At the LDA on r2SCAN+rVV10 geometries level, a shorted thin-film capacitor of wurtzite-structured Al0.67Sc0.33N(0001) with Ta-terminated TaN(111) as top and bottom electrodes (8 cation planes thick, ordered alloy with zigzag chains of the rarer cation, rock-salt TaN strained to fit the film, abrupt single-domain model, polarized from bottom to top, with one N vacancy in the outermost layer at the top interface, one per 55 Å², neutral cell) (remark: not checked against measurements; the electrode is strained by up to 5.4%; an electrode reconstructed) shows an uncorrected E_form per vacancy with μ set by N2 at 0 K of 3.61 eV.